{"formula": "a-InGaZnO₄ at a surface coverage of 6.9 OH/nm²", "case": "reaction O-H* + Zr(NEtMe)4 → O-Zr(NEtMe)3* + HNEtMe (first ligand exchange), 1.16 nm² cell", "xc": "RPBE//r2SCAN+rVV10", "remark": "not checked against measurements; one patch of a glass that a learned potential made", "reaction energy at the best site found, after byproduct desorption and relative to the separated reactants [eV]": -0.45}
{"formula": "reaction Ru(dmbd)(CO)3* → Ru(CH3C(CH)C(CH2)CH3)(CO)3* + H* on Ru(10-15)", "case": "dmbd: 2,3-dimethylbutadiene", "xc": "RPBE//rev-vdW-DF2", "remark": "this method puts whole depositions too far uphill", "reaction energy at infinite separation of the adsorbed species [eV]": -0.88}